{"compound": "Ta2Mo2S7Se", "space_group": "P3m1", "system": "-0.75% biaxial strain in the (0001) plane", "method": "PBE+D3(BJ)", "density of states within about 0.4 eV of the Fermi level [states/eV per atom]": 0.323, "energy relative to the unstrained cell [meV/atom]": 1.913, "mean in-plane stress, positive in tension [GPa]": -2.030}
{"compound": "Pd5CuSn6", "space_group": "No. 164", "method": "DFT (PBE)", "density of states within about 0.4 eV of the Fermi level [states/eV per atom]": 0.435}
{"compound": "Ba3SrZr2Nb2O12", "space_group": "No. 107", "system": "-0.5% uniaxial strain along [001]", "method": "DFT (r2SCAN)", "density of states within about 0.4 eV of the Fermi level [states/eV per atom]": 0.199}
{"compound": "HfCo5NiGe6", "space_group": "No. 35", "method": "WC", "remark": "doubtful: the result may owe much to the strain of another method's geometry", "density of states within about 0.4 eV of the Fermi level [states/eV per atom]": 0.726, "spin polarisation near the Fermi level [%]": 2.29, "largest spin moment on one atom [μB]": 0.210}